First-principles data

We ran r²SCAN on CMgZr3 [Pm-3m] and found that its electrical resistivity at 300 K is 34 uOhm cm.